Computed values

When Hf2ON2 (C2/m) is calculated with r2SCAN shifted to the HSE06 gap, the onset of direct absorption at 1 per μm is 3.21 eV, the theoretical onset above band gap is 0.35 eV, the onset of direct absorption at 10 per μm is 3.43 eV, the direct absorption at 589 nm is 0.00 per μm and the efficiency of an ideal solar cell 0.5 μm thick by direct absorption is 2.4 %.

When Magnéli phase Ti9O17 is calculated with r2SCAN+U shifted to the HSE06 gap, the refractive index at 589 nm (at 56° from a) is 1.76, the refractive index at 589 nm (at 35° from c) is 2.28 and the refractive index at 589 nm (at 22° from b) is 2.35.

When HfMg2S4 (P4122) is calculated with r2SCAN + spin-orbit coupling, the valence spin splitting is 0.00 meV, the valence spin splitting coefficient α is 0.05 eV Å and the conduction spin splitting is 0.00 meV.

We ran r2SCAN on Ti2Zn (Cmcm) and found that its absorption of a small sphere in water (400 to 700 nm) is 15 μm²/μm³ and its absorption of a small sphere in water (700 to 1350 nm) is 4.4 μm²/μm³.

When ZnSc3O (P63/m) is calculated with r2SCAN, the mean Bader basin volume (Sc) is 12.9 Å³, the mean Bader basin volume (Zn) is 32.9 Å³ and the mean Bader basin volume (O) is 11.5 Å³.

When Fe2Ba2Ge2N (C2/m) is calculated with r2SCAN, the states at the Fermi level is 0.40 per eV per atom.

We ran r2SCAN on Fe16U6Si7C (Fm-3m) and found that its electrons per atom (filled shells, U 6d) is 3.3, its electrons per atom (filled shells, U 5f) is 2.8, its band centre from the Fermi level (filled shells, U 5f) is -0.98 eV, its electrons per atom (filled shells, Fe 3d) is 6.7, its band centre from the Fermi level (filled shells, Fe 3d) is -2.62 eV and its electrons per atom (filled shells, Si 3p) is 3.0.

When PbK2I2F2 (I4/mmm) is calculated with HSE06, the theoretical least direct gap is 3.90 eV, the theoretical band gap with spin-orbit coupling is 3.03 eV and the theoretical least direct gap with spin-orbit coupling is 3.03 eV.